Calculated properties

With HISS, we obtain for ordered Sc0.25In0.25Al0.5N [C2/m] (remark: without LO-TO splitting) a highest phonon wavenumber at q = 0 (without LO–TO splitting) of 721 cm⁻¹.
Calculations on AlMg2Ca3 [P4/mmm] with DFT (PBEsol) (remark: without LO-TO splitting) yield a highest phonon wavenumber at q = 0 (without LO–TO splitting) of 221 cm⁻¹.
With PET-MAD-S 1.6 (machine-learned potential), we obtain for SbGa3N2As2 [P3m1] (remark: doubtful: this method may have relaxed the cell to another structure than the given one; without LO-TO splitting) a highest phonon wavenumber at q = 0 (without LO–TO splitting) of 623 cm⁻¹.
Calculations on GaBa2 [I4/mmm] with HSE06 hybrid DFT (remark: without LO-TO splitting) yield a highest phonon wavenumber at q = 0 (without LO–TO splitting) of 103 cm⁻¹.
Calculations on Cu2ZnI4 [I-42m] (-1% uniaxial strain along [100]) with DFT (PBEsol) (remark: without LO-TO splitting) yield a highest phonon wavenumber at q = 0 (without LO–TO splitting) of 175 cm⁻¹.
Calculations on CuSc2Mg2 [I4/mmm] (-1.5% strain along the [100] axis, no transverse cell relaxation) with r2SCAN meta-GGA (remark: without LO-TO splitting) yield a highest phonon wavenumber at q = 0 (without LO–TO splitting) of 272 cm⁻¹.
With HSE06 hybrid DFT, we obtain for Ni2HfSi2 [I4/mmm] (P = 10 GPa) (remark: without LO-TO splitting) a highest phonon wavenumber at q = 0 (without LO–TO splitting) of 548 cm⁻¹.
Calculations on PbGeSn2S3Se [Pm] with DFT (PBEsol) (remark: without LO-TO splitting) yield a highest phonon wavenumber at q = 0 (without LO–TO splitting) of 227 cm⁻¹.